Computed values

With GGA-PBEsol, we obtain for Ti₃₆Si₅₄O₁₀ (amorphous) (amorphized by a melt-quench cycle) (remark: not fully relaxed; a learned potential made the glass) a density of states at the Fermi level of 0.51 states/(eV atom).